We ran PET-OMat-S (machine-learned potential) on Pt3Ni2CuAl6 (Cmmm) and found that its ΔE_f is -0.7 eV/atom.

When Mg2HfTiIr2Zn2 (P-4m2) is calculated with HSE06, the ΔE_f is -0.5 eV/atom.